Computed values

transition-state theory on rev-vdW-DF2//r2SCAN+rVV10 (no better than guessing on published processes) gives the initial uptake of MoCl5 after the inhibitor trimethoxy(phenyl)silane (100 Pa; a full layer wherever it stays) on pristine Mo(110) compared to a-SiO$_{2}$ with a surface OH density of 4.1 per nm² (precursor at 10 Pa) (remark: this method missed its lab check on sticking probabilities; first steps on ideal surfaces, not a film's selectivity; one patch of a glass that a learned potential made; the slab has a lower form; this approach missed its lab check on selectivity; uptake on Mo(110) may be too high; uptake on SiO2 may be too low) a log10(R_Mo(110)/R_SiO$_{2}$) for uptake at 250 °C of 2.0, a log10(R_Mo(110)/R_SiO$_{2}$) for uptake at 400 °C of 2.5 and a log10(R_Mo(110)/R_SiO$_{2}$) for uptake at 550 °C of 2.8.